Calculated properties

With HSE06 hybrid DFT, we obtain for orthorhombic Cu$_2$GeS$_3$ (Imm2, no. 44) a volume of 18.6 Å³ per atom. With r2SCAN meta-GGA, we obtain for tetragonal CoFe$_4$Se$_4$ (I4/m, no. 87) a volume of 17.0 Å³ per atom. With the study of adsorption in HSE06 (starting from r2SCAN's structures), we obtain for triclinic BaAl$_2$ZrO$_6$(001) surface (P-1, no. 2) an adsorption energy of F by HSE06 of 2.39 eV. Calculations on Ag2NiO2 (C2/m) with r2SCAN meta-GGA yield a density of 8.53 g/cm³, an energy above competing phases of 34 meV/atom, a cohesive energy of 3.82 eV/atom and a states at Fermi level of 0.32 per eV per atom. With r2SCAN meta-GGA, we obtain for rhombohedral Y$_2$ScPt$_2$ (R-3, no. 148) an energy of formation of -1.14 eV per atom. Calculations on monoclinic Sc$_6$V$_{24}$C$_{25}$ (C2/m, no. 12) with r2SCAN meta-GGA yield a shear modulus of 164 GPa and a Young's modulus of 392 GPa. Calculations on SmCu(CN2)2 (Pbcn, #60) with r2SCAN meta-GGA yield a density of 4.03 g/cm³. With r2SCAN+rVV10, we obtain for interstitial H in LiB32P32 (P-43m) a binding energy of one added H atom of -1.61 eV, a volume that one added H atom takes up of 7.5 Å³ and a change of the cell's net moment with one H atom added of 0.00 μB.